1. Ga2Te5 (space group I4/m), Re substituting for Ga, 1 in 8: HSE unit cell dimension a 8.119 Å, c-axis length 6.956 Å, average distance from the impurity site to the 4 nearest atoms 2.576 Å, ΔV/V (per-atom volumes) 0.427 %
2. PtCoGe (space group P3m1), (11-20) slab, film 4.0 angstroms in thickness: HSE (remark: doubtful: it includes the strain energy of another functional's geometry) surface energy σ 0.71 J m⁻²
3. Mg2TaAlB8 (space group P6/mmm), neutral Mg-on-Al antisite, 48-atom cell, from the pure elements: r²SCAN ΔEf -0.07 eV
4. BaMnP2S8 (space group P-3): r²SCAN mean atomic volume 21.6 Å³/atom
5. ordered Sc0.125In0.75Al0.125N (space group C2/m), V_In (q = 0) (site 2 of 3), relative to the pure elements, supercell of 32 atoms: r²SCAN ΔEf 4.74 eV
6. YSc2Rh3 (space group P4/mmm), Rh_Y (q = 0), 24 atoms per supercell: r²SCAN near-Fermi-level density of states (DOS, window half-width ≈ 0.4 eV) 0.538 states/eV per atom
7. Zr2Ru3PdSi3 (space group Amm2), (110) slab, film 7.1 angstroms in thickness: r²SCAN+SOC WF 4.11 eV
8. Mn2Pt5Zn, (100) film, about 8 Å thick ({110} on the underlying cubic axes), with Fe for the outermost Mn: GGA-PBEsol magnetization M 1.06 μB/atom